Calculated properties

trigonal BaSr₅N₃H₃ (space group P31m) was studied in DFT (r2SCAN), where its ΔHf equals -0.71 eV atom⁻¹.

A (010) film of Ca₃YZr₂N₆ (approximately 10 Å in thickness, {11-20}-oriented with respect to the parent hexagonal axes) was studied in DFT (PBEsol), where its cell length a equals 5.793 Å, its b equals 5.906 Å, its average nearest-neighbour interatomic distance equals 2.194 Å and its height difference Δz between the highest and lowest atoms equals 8.516 Å.

Cobalt substituting for ruthenium in cubic ScHfRuNi (space group F4̄3m) (sublattice concentration 1/8) was studied in MACE-MPA-0 (machine-learned potential), where its energy of substitution equals 0.70 eV.

a tetragonal V₇Rh(100) slab (space group I4/mmm) (t_film = 4.2 Å) was studied in hybrid DFT (HSE06) (remark: doubtful: it includes the strain energy of another functional's geometry), where its E_surf equals 2.90 J/m2.

Within DFT (r2SCAN), the neutral phosphorus vacancy in tetragonal ordered InP₀.₂₅As₀.₂₅Sb₀.₅ (space group P4̄m2) (supercell size: 32 atoms, reference: pure elements) is found to have a formation energy of 2.55 eV.

a rhombohedral MoSiC₂(112̄0) slab (space group R3m) (t_film = 9.3 Å) was studied in DFT (r2SCAN), where its average nearest-neighbour interatomic distance equals 1.894 Å, its slab thickness between the outermost nuclei equals 8.034 Å and its shortest interatomic distance equals 1.801 Å.

Within DFT (LDA), Ag3SbO4 (space group P-43n) (remark: doubtful: it includes the strain energy of another functional's geometry) is found to have a ΔHf of -0.65 eV atom⁻¹.

Within hybrid DFT (HSE06), the neutral magnesium vacancy in rhombohedral MgYAu₄Al₂ (space group R3̄m) (supercell size: 32 atoms, reference: pure elements) (remark: doubtful: it includes the strain energy of another functional's geometry) is found to have a formation energy of 0.98 eV.

Within DFT (r2SCAN), hexagonal Bi₂Si₃O₉ (space group P6₃/m) is found to have a ΔHf of -2.48 eV atom⁻¹.

A neutral platinum-on-selenium antisite (site 2 of 2) in trigonal Pt₃TeSSe₄ (space group P3) (27 atoms per supercell) was studied in r2SCAN+rVV10, where its density of states N(E) averaged over approximately EF ± 0.4 eV equals 0.226 states/eV per atom.

The neutral arsenic vacancy (site 1 of 4) in trigonal Ga₃PAs₂ (space group P3m1) (36 atoms per supercell) was studied in hybrid DFT (HSE06) (remark: doubtful), where its total magnetic moment per cell equals 1 μB and its maximum atom-resolved spin moment equals 0.126 μB.

a rhombohedral ZnInAsTe(112̄0) slab (space group R3m) (t_film = 6.4 Å) was studied in hybrid DFT (HSE06), where its average nearest-neighbour interatomic distance equals 2.536 Å, its slab thickness between the outermost nuclei equals 4.829 Å and its shortest interatomic distance equals 2.420 Å.